Computed values

| Compound | Case | Functional | Remark | Intrinsic coercive field from max. dE/dP along the path, forward switching [MV/cm] | E_c,int from the path's maximum slope, backward direction [MV/cm] |
|---|---|---|---|---|---|
| (Mg, Hf)-codoped w-GaN with Mg on 8.33% and Hf on 8.33% of cation sites | zero stress, one Ga40Mg4Hf4N48 SQS supercell, coherent switching path through the planar layered-hexagonal structure | DFT-PBEsol | the same calculation in r2SCAN+rVV10 missed its lab check; real films switch at far lower fields | 29.8 | 28.1 |
| wurtzite Al0.67Sc0.33N alloyed with Ga at 8.33% of the cation sites | zero stress, one Al28Sc16Ga4N48 SQS supercell, coherent switching path through the planar layered-hexagonal structure | r2SCAN+rVV10 | this method missed its lab check; real films switch at far lower fields | 13.5 | 13.7 |
| polar orthorhombic (Pca21) ZrO2 with Sr on 3.12% of the cation sites and compensating vacancies on 1.56% of the O sites | stress-free, single Zr31SrO63 special quasirandom structure, collective polarization reversal through the nonpolar tetragonal intermediate | DFT (LDA) | the same calculation in r2SCAN+rVV10 missed its lab check; real films switch at far lower fields | 7.5 | 6.4 |
| polar orthorhombic (Pca21) Hf0.5Zr0.5O2 with Mg on 3.12% of the cation sites and compensating vacancies on 1.56% of the O sites | biaxially strained (+1%) (111) film, single Zr16Hf15MgO63 SQS, coherent polarization reversal, O-crossing path through Pbcm (cation planes traversed) | DFT (LDA) | the same calculation in r2SCAN+rVV10 missed its lab check; real films switch at far lower fields | 18.2 | 17.0 |